According to r²SCAN+U, K2Cu2TeO6 in C2/m has an occupation n_3p per K atom of 5.9, a band center ε_3p − E_VBM of occupied K states of -12.30 eV, an occupation n_3d per Cu atom of 9.2, a band center ε_3d − E_VBM of occupied Cu states of -3.14 eV, an occupation n_5s per Te atom of 0.7 and a band center ε_5s − E_VBM of occupied Te states of -9.31 eV.
At the r2SCAN level, Fe2TiSn in P4/mmm shows an occupation n_3d per Fe atom of 6.7, a mean energy of the filled iron 3d states measured from the Fermi level of -2.62 eV, an occupation n_3d per Ti atom of 3.0, a mean energy of the filled titanium 3d states measured from the Fermi level of -1.81 eV, an occupation n_5s per Sn atom of 1.4 and a mean energy of the filled tin 5s states measured from the Fermi level of -8.29 eV.
At the r2SCAN level, Y3Ir2PtIn2Sn in Amm2 shows an occupation n_5s per In atom of 1.1, a mean energy of the filled indium 5s states measured from the Fermi level of -6.08 eV, an occupation n_5p per In atom of 2.2, a mean energy of the filled indium 5p states measured from the Fermi level of -2.85 eV, an occupation n_5s per Sn atom of 1.3 and a mean energy of the filled tin 5s states measured from the Fermi level of -8.06 eV.
According to r2SCAN, intermetallic Mg3PdGa in Pmmn has an occupation n_4d per Pd atom of 9.6, a mean energy of the filled palladium 4d states measured from the Fermi level of -3.47 eV, an occupation n_4s per Ga atom of 1.6, a mean energy of the filled gallium 4s states measured from the Fermi level of -6.58 eV, an occupation n_4p per Ga atom of 3.5 and a mean energy of the filled gallium 4p states measured from the Fermi level of -2.45 eV.